{"compound": "the reaction HCOOH* + O* → HCOO* + OH* on Ru(10-11)", "method": "r2SCAN+rVV10//rev-vdW-DF2", "remark": "the same calculation in rev-vdW-DF2 missed its lab check", "activation barrier from the separately adsorbed reactants [eV]": 0.20}
{"compound": "reaction of adsorbed cyclo[CCCH₂CH₂CCCH₂CH] with adsorbed O to adsorbed cyclo[CCCH₂CHCCCHCH₂] and OH on Rh(211)", "method": "rev-vdW-DF2", "remark": "this method missed its lab check", "activation barrier from the separately adsorbed reactants [eV]": 1.38}
{"compound": "the reaction Mo(N(CH3)2)2* + H* → Mo(N(CH3)2)* + HN(CH3)2* on Mo(110)", "method": "optB88-vdW//rev-vdW-DF2", "remark": "the same calculation in rev-vdW-DF2 missed its lab check; the saddle is only one stage's, and another may be higher; DFT didn't follow the whole path", "activation barrier from the separately adsorbed reactants [eV]": 1.71}
{"compound": "the reaction cyclo[CCH(O)CH2CH2CHCHCH2CH2]* + O* → cyclo[CCH(O)CH2CH2CCHCH2CH2]* + OH* on Ir(111)", "method": "rev-vdW-DF2", "remark": "this method missed its lab check", "activation barrier from the separately adsorbed reactants [eV]": 1.39}